Computed values

TiTa5C6 (P-3m1, no. 164) by PET-OMAD-S (machine-learned potential) -> elastic constant C44 207.3 GPa, Poisson's ratio (Hill average) 0.269, longitudinal speed of sound in a polycrystal 6.199 km/s, transverse speed of sound in a polycrystal 3.483 km/s, elastic Debye temperature 522.5 K
Nb5Mo3 (R32) by PET-OMat-S (machine-learned potential) -> elastic constant C44 70.26 GPa, Poisson's ratio (Hill average) 0.386, longitudinal speed of sound in a polycrystal 5.478 km/s, transverse speed of sound in a polycrystal 2.361 km/s, elastic Debye temperature 304.9 K
GaAl2P3 (P3m1, no. 156) by PET-OMat-S (machine-learned potential) -> elastic constant C44 42.74 GPa
AuBiSn2 (P-3m1) by PET-MAD-S 1.6 (machine-learned potential) -> elastic constant C44 20.60 GPa, Poisson's ratio (Hill average) 0.373, longitudinal speed of sound in a polycrystal 3.039 km/s, transverse speed of sound in a polycrystal 1.369 km/s, elastic Debye temperature 152.3 K